Compound & Space group & Theory & Interband ε2 (3 eV) & Interband ε2 (5 eV) \\
\hline
ZrTi2Se6 & C2/m & r2SCAN+rVV10 & 5.0 & 8.0 \\